First-principles data

Crystal, Space group, Theory, Result
Sn2Mg4La, "P42/mnm, No. 136", r²SCAN, ρ × λ (worst axis) 28.1 ×10⁻¹⁶ Ω m²
CsLi2ICl2, P21/m, r²SCAN+rVV10, distance between the nearest lithium and chlorine atoms 2.27 Å; distance between the nearest lithium and iodine atoms 2.80 Å; distance between the nearest cesium and chlorine atoms 3.46 Å
TaRbCs2Te4, "I-42m, No. 121", r²SCAN+rVV10, ΔE_hull 55 meV per atom; E_coh per atom 3.56 eV per atom; crystallographic density D_x 4.81 g/cm3; spin-orbit-corrected formation energy per atom -0.964 eV per atom
Ti2Te, "Cmcm, No. 63", r²SCAN, Bader volume averaged over Ti sites 13.8 Å3; Bader volume averaged over Te sites 27.0 Å3
MoN2F5, "Immm, No. 71", r²SCAN+U+rVV10, N NQCC (absolute value) 5.65 MHz; highest-frequency N NQR line 4.26 MHz
TiPdSr2O6, "I4/m, No. 87", HSE, theoretical minimum direct band gap 2.33 eV; theoretical SOC-corrected band gap 2.27 eV
Pt9RuMn2, "P4/mmm, No. 123", r²SCAN, Bader volume averaged over Mn sites 9.6 Å3; Bader volume averaged over Ru sites 13.2 Å3; Bader volume averaged over Pt sites 16.5 Å3
VCaLiO4, "Cmcm, No. 63", r²SCAN shifted to the HSE06 gap, "refractive index n along [100] at λ = 589 nm 1.88; n (E ∥ b, λ = 589 nm) 1.94; RI at 589 nm (along c) 1.96"